Simulation summary

monoclinic K2VNbO6 [Pm] was studied in DFT-PBEsol, where its formation energy equals -2.4 eV/atom.
monoclinic NdV4Mn3O12 [C2/m] was studied in PBE+U, where its formation energy equals -2.5 eV/atom.
hexagonal LaCu2 [P6/mmm] was studied in PW91, where its formation energy equals -0.2 eV/atom.
rhombohedral Ge7C [R3] was studied in SevenNet-l3i5 (machine-learned potential), where its formation energy equals 0.3 eV/atom.
monoclinic MgZn3SSe2Te [Pm] was studied in optB86b-vdW, where its formation energy equals -0.7 eV/atom.
Within DFT-PBE, monoclinic NbPtS2Se2 [P2/m] (remark: doubtful: it includes the strain energy of another functional's geometry) is found to have a formation energy of -0.5 eV/atom.
antiperovskite CdCNi3 [Pm-3m] was studied in r2SCAN+rVV10 (remark: doubtful: it includes the strain energy of another functional's geometry), where its formation energy equals 0.0 eV/atom.
Within SevenNet-l3i5 (machine-learned potential), V6AlIn [Pm-3] is found to have a formation energy of 0.0 eV/atom.
Within DFT-PBE, HfNbSi2O8 [I-4m2] is found to have a formation energy of -2.8 eV/atom.
Within DFT-r2SCAN, orthorhombic Ru2Co [Fmmm] (remark: doubtful: it includes the strain energy of another functional's geometry) is found to have a formation energy of 0.4 eV/atom.
rhombohedral Li8TaO6 [R-3] was studied in DFT (LDA) (remark: doubtful: it includes the strain energy of another functional's geometry), where its formation energy equals -2.2 eV/atom.
Within MACE-MPA-0+D3(BJ) (machine-learned potential), Ag2TaNbO6 [R-3] is found to have a formation energy of -2.0 eV/atom.
Zr2Co3Ge [P63/mmc] was studied in DFT-PBE, where its formation energy equals -0.5 eV/atom.
Within DFT (LDA), orthorhombic germanium(II) sulfide [Cmcm] is found to have a formation energy of -0.3 eV/atom. Experiment gives GeS (Pnma) a formation enthalpy of -69 kJ/mol (298 K).
Within WC, ScAlO3 [R3c] (remark: doubtful: it includes the strain energy of another functional's geometry) is found to have a formation energy of -3.4 eV/atom.
Within DFT-PBEsol, ZnMnTe2 [Pmmm] is found to have a formation energy of -0.1 eV/atom.
Within DFT-PBE, ScGa3O6 [P-3m1] is found to have a formation energy of -2.2 eV/atom.
orthorhombic BC2P [P2221] was studied in DFT-PBE, where its formation energy equals 0.2 eV/atom.
CsNaPdI2Br4 [I-4m2] was studied in WC (remark: doubtful: it includes the strain energy of another functional's geometry), where its formation energy equals -1.2 eV/atom.
Within DFT-PBEsol, cubic ordered IrAl0.25Ga0.75 [Im-3m] is found to have a formation energy of -0.5 eV/atom.
hexagonal ScHg2Se3F [P-6m2] was studied in DFT-PBEsol, where its formation energy equals -1.1 eV/atom.
Sr2RuSnO6 [P4/mmm] was studied in SevenNet-l3i5 (machine-learned potential), where its formation energy equals -1.9 eV/atom.
Within DFT-r2SCAN, orthorhombic Si5C3Ge2 [Imm2] (remark: doubtful: it includes the strain energy of another functional's geometry) is found to have a formation energy of 0.5 eV/atom.
cubic V4CN3 [Pm-3m] was studied in RPBE, where its formation energy equals -0.7 eV/atom.